| formula | symmetry | case | theory | remark | net spin moment of the cell [μB] | largest spin moment on one atom [μB] |
|---|---|---|---|---|---|---|
| orthorhombic MgV2O6 | Amm2 | neutral Va_{O} defect (2-fold site), 36-atom host supercell | PBEsol | doubtful: the moment doesn't fit the electron count, so bands are partly filled on this k-mesh | 1.778 | 0.640 |
| hexagonal NaBeAs | P63/mmc | Fe_{Be} defect, 1 out of 8 | LDA | doubtful: the moment doesn't fit the electron count, so bands are partly filled on this k-mesh | 3.556 | 2.747 |
| InGaSe2 | - | Zn substituting for In in a sheet, 1 in 8 | r²SCAN | - | 1 | 0.080 |
| monoclinic ordered Si0.5Ge2.5N4 | Pm | neutral V_{N} defect (site 2 of 8), 28-atom host supercell | PBEsol | - | 1 | 0.072 |
| rhombohedral ordered MgGa0.5Al1.5O4 | R-3m | neutral Ga_{Mg} defect, 28-atom host supercell | r²SCAN | doubtful | 0.440 | 0.065 |
| monoclinic GeSi2O6 | C2 | Al_{Si} defect, 1 out of 8 | PBE | - | 0.999 | 0.166 |
| Li8BC7 | Fmm2 | close pair | PBE | - | 2 | 0.916 |
| Mg2GeHfO6 | R3 | Al substituting for Hf, 1 in 4 | r²SCAN | - | 1 | 0.137 |